ordered Hf0.5Zr0.5S2 [P-3m1], Sb_{Zr}, sublattice concentration 1/4 | LDA (remark: doubtful: the moment doesn't fit the electron count, so bands are partly filled on this k-mesh) | net spin magnetisation per cell: 0.557 μB | largest atomic spin magnetic moment: 0.081 μB
rock-salt magnesium oxide, P_{O}, sublattice concentration 1/16 | GGA-PBEsol | net spin magnetisation per cell: 1 μB | largest atomic spin magnetic moment: 0.313 μB
GeSi3O8 [P2/m], neutral Ge vacancy, 48-atom cell | GGA-PBE (remark: doubtful: the moment doesn't fit the electron count, so bands are partly filled on this k-mesh) | net spin magnetisation per cell: 3.029 μB | largest atomic spin magnetic moment: 0.290 μB
ordered Ge0.25Si0.75 [P3m1], P_{Ge} (site 3 of 3), sublattice concentration 1/9 | LDA (remark: doubtful) | net spin magnetisation per cell: 0.000 μB | largest atomic spin magnetic moment: 0.000 μB
corundum-type indium oxide, Ce_{In}, x_Ce = 25% | GGA-PBEsol (remark: doubtful: the moment doesn't fit the electron count, so bands are partly filled on this k-mesh) | net spin magnetisation per cell: 0.712 μB | largest atomic spin magnetic moment: 0.636 μB
LuSH [P4/nmm], neutral H vacancy, 24-atom cell | r²SCAN (remark: doubtful: the moment doesn't fit the electron count, so bands are partly filled on this k-mesh) | net spin magnetisation per cell: 0.852 μB | largest atomic spin magnetic moment: 0.028 μB
ordered In0.5Ga0.5S [P63mc], V_{In}^{0}, 32-atom supercell at +1.5% (0001) epitaxial strain | r²SCAN+D4 | net spin magnetisation per cell: 0.995 μB | largest atomic spin magnetic moment: 0.177 μB
calcite-type FeBO3 [R-3c], Mg substituting for Fe, 1 in 8 | PBEsol+U | net spin magnetisation per cell: 3.999 μB | largest atomic spin magnetic moment: 4.266 μB
GeSi5N8 [R-3m], C substituting for N (next to 4 Si), 1 in 16 | HSE06+D3(BJ) (remark: doubtful) | net spin magnetisation per cell: 1 μB
TaSbO5 [Pm], Sn_{Sb}, sublattice concentration 1/4 | vdW-DF (remark: doubtful) | net spin magnetisation per cell: 0.044 μB | largest atomic spin magnetic moment: 0.007 μB
GaAlO3 [R32], V_{Al}^{0}, cell size N_atoms = 40 | GGA-PBE | net spin magnetisation per cell: 3 μB | largest atomic spin magnetic moment: 0.332 μB
CdI2-type magnesium iodide, Se_{I}, sublattice concentration 1/18 | r²SCAN+D3(BJ) | net spin magnetisation per cell: 0.999 μB | largest atomic spin magnetic moment: 0.451 μB
In5GaTe2Se4 [P3m1], Ga_{Te}^{0} (site 2 of 2), cell size N_atoms = 36 | PBE+D3 (remark: doubtful) | net spin magnetisation per cell: 0.219 μB | largest atomic spin magnetic moment: 0.033 μB
TiSiC2 [P3m1], N_{C} (site 6 of 6), sublattice concentration 1/24 | HSE06+D3(BJ) (remark: doubtful) | net spin magnetisation per cell: 1 μB
AlBP2 [P3m1], Si_{B} (site 3 of 3), sublattice concentration 1/9 | r²SCAN (remark: doubtful) | net spin magnetisation per cell: 0.488 μB | largest atomic spin magnetic moment: 0.039 μB
K3NbO8 [I-42m], Ca_{K} (12-fold site), x_Ca = 16.7% | r²SCAN | net spin magnetisation per cell: 1 μB | largest atomic spin magnetic moment: 0.257 μB